The (001) surface plane of PtZrSi (Pnma, #62) (film thickness 11.3 Å) was studied in PBEsol, where its WF equals 3.9 eV.
A Se atom occupying a S lattice site (next to 1 Ta and 2 W) in a sheet of MoWTaS6 (on 1 of 30 sublattice sites) was studied in r2SCAN, where its WF equals 5.9 eV.
The (001) surface plane of Te (Pm-3m, #221) (film thickness 16.0 Å) was studied in PBE, where its WF equals 4.6 eV. When Te (hexagonal, P3121) is measured, the work function is 4.95 eV.
The (110) surface of Ag (Fm-3m) (7.1 Å film) was studied in LDA, where its WF equals 4.6 eV. In the lab, the (110) surface of Ag (Fm-3m) shows a work function of 4.52 eV (single crystal, (110) face, photoelectric).
Within PBEsol, neutral Sb on the Te site (next to 2 Bi and 1 Sb) in a sheet of BiSbSTe2 (20-atom supercell) (remark: doubtful) is found to have a WF of 5.3 eV.
Within RPBE, the (010) surface plane of NbYSi4 (Amm2, #38) (film thickness 7.3 Å) is found to have a WF of 4.3 eV.
Within PBEsol, the (11-20) surface of Ta2Nb2C3 (R3m) (6.2 Å film) is found to have a WF of 3.9 eV.
Within PBEsol, the (11-20) surface plane of RuAg (P-6m2, #187) (film thickness 4.0 Å) is found to have a WF of 4.5 eV.